transition-state theory on ωB97M(2)//PBE0-D3(BJ) run on gas-phase reaction Mg(OMe)2 + NH3 → Mg(NH2)(OMe) + MeOH (remark: not checked against measurements; the saddle lies below the separated products; the reactants first form a complex; the barrier from the reactants' complex may be much higher) finished: log10 of the pseudo-first-order rate coefficient (s⁻¹) at 200 °C under 100 Pa of the co-reactant = 2.2, log10 of the pseudo-first-order rate coefficient (s⁻¹) at 300 °C under 100 Pa of the co-reactant = 3.3, log10 of the pseudo-first-order rate coefficient (s⁻¹) at 400 °C under 100 Pa of the co-reactant = 4.1